Simulation summary

compound; symmetry; theory; conduction-band effective mass [mₑ]
CdSiGeO₅; C2/c; PBEsol; 0.29
BaSr₃S₄; P4/mmm; LDA; 0.40
SrMg₂S₃; P3̄m1; r2SCAN; 0.48
Na₃LiH₄S₄; P1; EV93; 0.52